Simulation summary

AuGaTe [P21/c] | r2SCAN+rVV10 | calculated lowest direct bandgap: 0.64 eV | calculated fundamental gap including spin–orbit effects: 0.38 eV
Fe2RuBr8 [C2/m] | r2SCAN+U+rVV10 | calculated lowest direct bandgap: 0.40 eV